Within collision-limit rate theory on PBE0-D3(BJ)//ωB97X-D3(BJ), the ligand-exchange pathway from TaH3Cl2 + AlH3 to TaH4Cl + AlH2Cl in the gas phase (remark: not checked against measurements; no saddle was found, and the real rate may be far lower; the pair may be trapped as a complex) is found to have a log10 of an upper bound on the rate constant in cm³ molecule⁻¹ s⁻¹ (100 °C, high-pressure limit) of -15.1, a log10 of an upper bound on the rate constant in cm³ molecule⁻¹ s⁻¹ (200 °C, high-pressure limit) of -13.6, a log10 of an upper bound on the rate constant in cm³ molecule⁻¹ s⁻¹ (300 °C, high-pressure limit) of -12.6 and a log10 of an upper bound on the rate constant in cm³ molecule⁻¹ s⁻¹ (400 °C, high-pressure limit) of -12.0.
Within collision-limit rate theory on PW6B95-D3(BJ)//ωB97X-D3(BJ), the reaction of HfF4 with CH3SH to form Hf(CH3S)F3 and HF in the gas phase (remark: the same calculation in ωB97M-V missed its lab check on rates; no saddle was found, and the real rate may be far lower) is found to have a log10 of an upper bound on the rate constant in cm³ molecule⁻¹ s⁻¹ (100 °C, high-pressure limit) of -22.4, a log10 of an upper bound on the rate constant in cm³ molecule⁻¹ s⁻¹ (200 °C, high-pressure limit) of -19.7, a log10 of an upper bound on the rate constant in cm³ molecule⁻¹ s⁻¹ (300 °C, high-pressure limit) of -17.9 and a log10 of an upper bound on the rate constant in cm³ molecule⁻¹ s⁻¹ (400 °C, high-pressure limit) of -16.6.